Calculated properties

1. Al$_2$B$_2$P$_3$N (P-6m2): LDA (remark: doubtful: it includes the strain energy of another functional's geometry) mixing enthalpy with respect to P-6m2 AlBN$_2$ and P-6m2 AlBP$_2$ 12.87 meV atom⁻¹